First-principles data

| compound | system | functional | remark | log10 of the rate constant of the forward reaction in s⁻¹ at 200 °C | log10 of the rate constant of the forward reaction in s⁻¹ at 300 °C | log10 of the rate constant of the forward reaction in s⁻¹ at 400 °C | 300 °C reverse rate constant per site at unit coverages, log10(k/s⁻¹) |
|---|---|---|---|---|---|---|---|
| the reaction CH3C(C)C(CH)CH3* → CH3C(C)CCH3* + CH* on Ru(0001) | - | harmonic transition-state theory on r2SCAN+rVV10//rev-vdW-DF2 | the same calculation in rev-vdW-DF2 missed its lab check on barriers | 4.5 | 6.0 | 7.1 | 4.5 |
| the reaction Al(acac)* → Al* + acac* on Mo(110) | acac: acetylacetonate | harmonic transition-state theory on RPBE//rev-vdW-DF2 | DFT didn't follow the whole path | 7.0 | 8.2 | 9.0 | 7.7 |
| the reaction CHCC* → CH* + C2* on Si-terminated tetragonal MoSi2(112) | - | harmonic transition-state theory on optB88-vdW//rev-vdW-DF2 | the same calculation in rev-vdW-DF2 missed its lab check on barriers; the surface itself rearranges; a much lower path may exist | -9.2 | -5.3 | -2.6 | 1.4 |
| the reaction CH3NC(CH3)O* → CH3C(O)NCH2* + H* on Rh(111) | - | harmonic transition-state theory on rev-vdW-DF2 | this method missed its lab check on barriers | 7.0 | 7.9 | 8.6 | 6.1 |